{"compound": "Cu2Ta3", "space_group": "P-3m1", "method": "r2SCAN meta-GGA", "volume [Å³ per atom]": 16.6}
{"compound": "Mg2NiCu", "space_group": "Fm-3m", "method": "r2SCAN meta-GGA", "resistivity at 300 K [μΩ cm]": 5.1}